At the ωB97M-V/SMD//B3LYP-D4 with no outer waters level, the aqueous conversion of [Ti(CH3O3S)(OH)3(H2O)2] (distorted octahedral, singlet, ligand bound by 1 sulfuryl O) to [Ti(CH3O3S)(OH)3(H2O)] (trigonal bipyramidal, singlet, ligand bound by 1 sulfuryl O) (balanced by liquid water; ligand, in any protonation state: methanesulfonate) (remark: not checked against measurements) shows a standard Gibbs energy change at 25 °C of 15.5 kJ/mol.
At the r2SCAN-D4/SMD//B3LYP-D4 with no outer waters level, the aqueous conversion of [NbOF3(H2O)2] (distorted octahedral, singlet) to [NbOF3(H2O)3] (pentagonal bipyramidal, singlet) (balanced by liquid water) (remark: not checked against measurements) shows a standard Gibbs energy change at 25 °C of 22.3 kJ/mol.
At the ωB97M-V/SMD//B3LYP-D4 with no outer waters level, the aqueous conversion of [Zr(CO3)(OH)2(H2O)3] (pentagonal bipyramidal, singlet, ligand bound by 2 O) to [Zr(CO3)(OH)2(H2O)2] (trigonal prismatic, singlet, ligand bound by 2 O) (balanced by liquid water; ligand, in any protonation state: carbonate) (remark: not checked against measurements) shows a standard Gibbs energy change at 25 °C of 20.0 kJ/mol.
At the r2SCAN-D4/SMD//B3LYP-D4 with no outer waters level, the aqueous conversion of [BiCl(OH)(H2O)4]⁺ (pentagonal pyramidal, singlet) to [BiCl(OH)(H2O)2]⁺ (seesaw, singlet) (balanced by liquid water) (remark: not checked against measurements) shows a standard Gibbs energy change at 25 °C of -0.6 kJ/mol.